{"formula": "Zr5Co", "sg": "P4/mmm, #123", "case": "+3% shear strain between [100] and [001]", "xc": "EAM (force field)", "energy relative to the unstrained structure [meV atom⁻¹]": 3.318, "shear stress σ_s [GPa]": 1.731}